crystal, space group, system, theory, remark, K0 [GPa]
VMoS3Se, "P3m1, no. 156", -, rVV10, -, 53
ordered Ti0.8Zr0.2Fe, "P4/mmm, no. 123", under 6 GPa pressure, r2SCAN, -, 219
Cr2Ni3Ir3, "Fmmm, no. 69", -, PBEsol, -, 284
Sc4RuPd2Zn, "R-3m, no. 166", -, MACE-MPA-0 (machine-learned potential), -, 96
BaAgAl3, "I4mm, no. 107", -, PBEsol, -, 60
Ti4MgSiC2, "P-6m2, no. 187", -, PBEsol, -, 129
Cd3PbTe4, "Pm-3m, no. 221", -, LDA, -, 58
AuSnSb, "F-43m, no. 216", -, PBEsol, -, 79
Zn6TeS5, "P31m, no. 157", -, LDA, -, 77
XeN2O4F2, "P-1, no. 2", -, HSE06+D3(BJ), -, 8
Ti4Co3IrBi4, "P-43m, no. 215", -, PET-OMat-S (machine-learned potential), -, 126
Mn5CoZn4, P4/mmm, -, PET-OMat-S (machine-learned potential), doubtful: it relaxed to a cell whose proportions differ from the given one's by over 8%, 95
CaSr3Pd, "I4mm, no. 107", -, HSE06, -, 16
NbB12, "Fm-3m, no. 225", -, PBEsol, -, 245
LuAuO2, R-3m, -, vdW-DF-C09, -, 132
NbWCu2Al4, "C222, no. 21", ordered variant in C222, PET-OMAD-S (machine-learned potential), -, 140
Ac2S2Te, "P-3m1, no. 164", -, PET-OMat-S (machine-learned potential), -, 49
Ta4W2Mo3, "P-3m1, no. 164", -, EAM (force field), -, 232
Ni8AgSn3, P-6m2, -, PET-OMat-S (machine-learned potential), -, 150
ZrAu4, "I4/m, no. 87", -, PBEsol, -, 171
TaRh3B, "Pm-3m, no. 221", -, r2SCAN, -, 263
ordered GaO3Br0.5Cl0.5, "R3m, no. 160", -, HSE06, -, 12
ordered Mg0.5Cd0.25Zn0.25S, "Cm, no. 8", ordered variant in Cm, PET-OMat-S (machine-learned potential), -, 57
CaInBr3, "Pnma, no. 62", -, MACE-MPA-0 (machine-learned potential), -, 9
ordered AuAl0.5Ga0.5S0.5Se1.5, "P1, no. 1", same cell size and shape as Ag2AlGaSSe3, PET-MAD-S 1.6 (machine-learned potential), -, 34
Ti2MnFeNi2Al2, "P-4m2, no. 115", -, MACE-MPA-0 (machine-learned potential), -, 148
Al3SbAs2, "P-3m1, no. 164", -, r2SCAN, -, 79
V2ReS6, Cm, -, r2SCAN+D3(BJ), -, 59
ordered In0.25Al0.75S, "P63mc, no. 186", -, MACE-MPA-0+D3(BJ) (machine-learned potential), -, 29
Nb3Al2Mo4, "P-3m1, no. 164", -, PBEsol, -, 195
Mg2SbN3, "C2/c, no. 15", -, SevenNet-l3i5 (machine-learned potential), -, 128
Au5NiSb, "P4/mmm, no. 123", -, PBEsol, -, 131